Calculated properties

| Crystal | Symmetry | Case | Functional | Remark | Result |
|---|---|---|---|---|---|
| amorphous Ga2O3 | - | Ga atom (bonded to 5 O; 3.93 Å from the defect) at interstitial H (charge -1; as a hydroxyl; nearest metals Ga at 2.5 Å, Ga at 2.5 Å, Ga at 2.7 Å, Ga at 3.2 Å and Ga at 3.2 Å) | HSE06 on r2SCAN geometries | such values missed their lab check; a learned potential made the glass; metals trap two of the electrons | quadrupole coupling C_Q of ⁷¹Ga 10.2 MHz |
| gas-phase ligand exchange SnCl2 + Si(CH3)3(N(CH3)2) → Sn(N(CH3)2)Cl + SiCl(CH3)3 | - | - | ωB97M-V//ωB97X-D3(BJ) | not checked against measurements | activation enthalpy at 298 K (from separated reactants, singlet path) 48.6 kJ/mol |
| gas-phase ligand exchange between WHF5 and AlH3 to form WH2F4 and AlH2F | - | - | PW6B95-D3(BJ)//ωB97X-D3(BJ) | not checked against measurements | reaction enthalpy at 298 K -99.1 kJ/mol |
| initially bare (110)-oriented rutile SnO2 after replacement of 3.1 × 10¹⁴ O atoms/cm² with 2 Br per atom removed | - | cell area 1.29 nm² | r2SCAN+rVV10 | sensitive to the slab's thickness | mean Bader charge before the modification (surface Sn bonded to 1 Br of the added atoms) 2.55 e; mean Bader charge after the modification (surface Sn bonded to 1 Br of the added atoms) 2.47 e; mean length of the intact back bonds to O before the modification (surface Sn bonded to 1 Br of the added atoms) 2.070 Å; mean length of the intact back bonds to O after the modification (surface Sn bonded to 1 Br of the added atoms) 2.071 Å |
| oxygen interstitial near the heterointerface of an amorphous Al2O3 film on amorphous SiO2 | - | 0.9 Å inside a-Al2O3 from interface 2, Al coordination number 4 (q = +2) and 4 (q = -2) | HISS | one site in one model; a metastable level in HSE06; the defect moves or rebonds away from this site; a charge may be bound only by the small cell; the same calculation in HSE06 missed its lab check | transition level above valence band of amorphous Al2O3 (0/-1) 2.42 eV; transition level above valence band of amorphous Al2O3 (-1/-2) 1.63 eV |
| hydroxyl-covered monoclinic ZrO2(-111) with a bridging OH density of 4.5 × 10¹⁴ cm⁻² | - | C atom (in C16H41HfN4; bonded to 3 H and C; one of 8 alike) of reacted Hf(NEt2)4 (turned into C16H41HfN4 (with H from the slab, on O)), surface coverage 0.56 nm⁻² | PBEsol ΔSCF on r2SCAN+rVV10 geometries | not checked against measurements; other products may be lower | core-level C 1s binding-energy shift (relative to C bonded to 3 H and C in gaseous Hf(NEt2)4) -0.32 eV |
| W2C | P-31m | tin atom occupying a carbon lattice site (SnC), lowest-energy inequivalent site, rich limits bounded by the elemental phases or spontaneous vacancy formation, competing compounds not considered | PBEsol on r2SCAN geometries | not checked against measurements | solution energy (W-rich, Sn from bulk Sn) 7.28 eV; solution energy (C-rich, Sn from bulk Sn) 7.49 eV |
| cubic BN (F-43m) doped with Ge on 3.12% of the B sites (2.7×10²¹ cm⁻³) | - | neutral dopants arranged periodically, fixed undoped r2SCAN cell, without spin-orbit interaction | r2SCAN | not checked against measurements | band velocity relative to the undoped band's (corrected for the array's band folding, at the Fermi surface) 0.98; spectral weight kept by the unfolded band (at the Fermi surface) 96 %; share of the band on Ge (at the Fermi surface) 9.8 %; share of the band on the replaced atom before doping (at the Fermi surface) 1.9 % |